rev-vdW-DF2 gives B in place of one Si atom 0.4 Å below the Si-terminated ZrSi2(021) surface (axes c < a < b, B relaxes off the site) a distance from B to the nearest Zr of 2.58 Å.